First-principles data

When hexagonal Cu1 La3 Pb1 S7 (P63) is calculated with DFT-PBEsol, the ΔEf is -1.5 eV atom⁻¹.
When trigonal Ga1 Si1 Ta4 V6 (P-3m1) is calculated with DFT-PBEsol, the ΔEf is -0.3 eV atom⁻¹.
We ran SCAN on monoclinic Cd1 Pb1 Sn2 Te4 (P2/m) and found that its ΔEf is -0.3 eV atom⁻¹.
When tetragonal Ni4 S4 V1 (I-42m) is calculated with PET-OMat-S (machine-learned potential), the ΔEf is -0.5 eV atom⁻¹.
When MgNi2Ga (P42/mmc) is calculated with DFT (r2SCAN), the ΔEf is -0.3 eV atom⁻¹.
When orthorhombic Bi1 In2 O8 Sb1 (Immm) is calculated with DFT-PBEsol, the ΔEf is -1.4 eV atom⁻¹.
When trigonal C4 Mo1 Si1 W2 (P3m1) (P3m1 chemical order, 10% hetero-pairs) is calculated with LAK (remark: doubtful: it includes the strain energy of another functional's geometry), the ΔEf is 0.4 eV atom⁻¹.
When monoclinic Mg4 Pd7 Pt1 Zr4 (Cm) is calculated with DFT (r2SCAN), the ΔEf is -0.7 eV atom⁻¹.
We ran OFR2 on tetragonal Hf1 Pd1 Rh1 Zn1 (I-4m2) and found that its ΔEf is -0.8 eV atom⁻¹.
When BeHgGeSe4 (I-4) is calculated with DFT-PBEsol, the ΔEf is -0.4 eV atom⁻¹.
We ran PET-OMat-S (machine-learned potential) on trigonal Al2 C2 Cr3 Zr1 (P3m1) and found that its ΔEf is -0.2 eV atom⁻¹.
We ran hybrid DFT (HSE06) on orthorhombic Ag2 Ra1 Se4 Si1 (I222) and found that its ΔEf is -0.9 eV atom⁻¹.
We ran PET-OMat-S (machine-learned potential) on orthorhombic Ca2 Mg1 Se3 (Immm) and found that its ΔEf is -1.7 eV atom⁻¹.
When tetragonal Cl5 Cs2 Mo1 O1 (I4mm) is calculated with DFT-PBEsol, the ΔEf is -1.7 eV atom⁻¹.
When Bi2SbS2 (C2/m) is calculated with DFT-PBEsol, the ΔEf is -0.2 eV atom⁻¹.
We ran LAK on trigonal Mg3 Rh2 (P-3m1) (remark: doubtful: it includes the strain energy of another functional's geometry) and found that its ΔEf is -0.3 eV atom⁻¹.
When triclinic C12H12Cl4N2Pd (P-1) is calculated with r2SCAN+D3(BJ), the ΔEf is -0.2 eV atom⁻¹.
We ran DFT (r2SCAN) on HfZr2GeO8 (Cmmm) and found that its ΔEf is -3.2 eV atom⁻¹.
We ran DFT (r2SCAN) on tetragonal Au4 Mn1 S4 (I-42m) and found that its ΔEf is 0.0 eV atom⁻¹.
We ran BEEF-vdW on hexagonal C1 Mo2 Sn2 (P63/mmc) and found that its ΔEf is 0.1 eV atom⁻¹.
We ran PBEsol+D3(BJ)-ATM on PuIn (P4/mmm) and found that its ΔEf is -0.2 eV atom⁻¹.
We ran rVV10 on hexagonal Al3 B3 Ga2 P8 (P-6m2) (remark: doubtful: it includes the strain energy of another functional's geometry) and found that its ΔEf is 0.2 eV atom⁻¹.
When monoclinic ordered In0.5Al0.5Sb (Cm) is calculated with MACE-MPA-0 (machine-learned potential), the ΔEf is 0.0 eV atom⁻¹.
When rhombohedral Ag3 Br1 Se3 Te1 (R3m) is calculated with PET-OMat-S (machine-learned potential), the ΔEf is -0.2 eV atom⁻¹.